Computed values

1. InGaSeTe in P63mc, sheet, 1 layer: LDA (remark: doubtful: it includes the strain energy of another functional's geometry) ΔH<sub>f</sub> -0.3 eV atom⁻¹
2. Te<sub>4</sub>Zr<sub>5</sub> in I4/m, #87, B substituting for Te (BTe), substituted fraction x = 1/12: MACE-MPA-0 (machine-learned potential) ΔE<sub>sub</sub> 2.3 eV
3. Al<sub>2</sub>AsIn<sub>2</sub>Sb<sub>3</sub> in P-4m2, #115, neutral As-on-Sb antisite (AsSb) (next to 4 In), 32-site supercell, all Δμ = 0 relative to the elemental phases: MACE-MPA-0 (machine-learned potential) formation enthalpy -0.3 eV
4. aluminum selenide (Al<sub>2</sub>Se<sub>3</sub>) in P3m1, #156: HSE06+D3(BJ) calculated minimum direct band gap 2.690 eV; vs measured: Al2Se3 (wurtzite, P63mc): band gap 3.1 eV (298 K)
5. cubic copper nitride, Cr substituting for Cu (CrCu), 4.17% Cr doping: HSE (remark: doubtful: differences from other cells or methods may come from unequal k-meshes, smearings or other settings) highest spin moment of any atom 3.475 Bohr magnetons
6. HfIrRh2 in P4/mmm, neutral O interstitial, 32-atom cell: GGA-PBEsol DOS within ~0.4 eV of E<sub>F</sub> 0.767 states/eV per atom
7. CuGePSe in R3m, #160: r²SCAN DOS within ~0.2 eV of E<sub>F</sub> 0.130 states/eV per atom
8. IrPZr in Pnma, #62: HSE DOS within ~0.4 eV of E<sub>F</sub> 0.156 states/eV per atom
9. Mn<sub>4</sub>MoTi in F-43m, #216, Nb substituting for Ti (NbTi), substituted fraction x = 1/4: SCAN (remark: doubtful: it includes the strain energy of another functional's geometry) ΔE<sub>sub</sub> 0.5 eV
10. La<sub>2</sub>MgNi<sub>3</sub>Sb<sub>4</sub> in P-4m2, #115, neutral Ni-on-Sb antisite (NiSb) (site 3 of 3), 30-atom supercell: r2SCAN+rVV10 DOS within ~0.4 eV of E<sub>F</sub> 0.445 states/eV per atom
11. Bi2Te3, Cl substituting for Te (site 2 of 3) in a sheet, 1 in 18: LDA (remark: doubtful) work function Φ 4.3 eV
12. BaPdSb<sub>2</sub>Zn in Cmme, #67, Bi substituting for Sb (BiSb) (4-fold site), substituted fraction x = 1/12: GGA-PBEsol ΔE<sub>sub</sub> 0.4 eV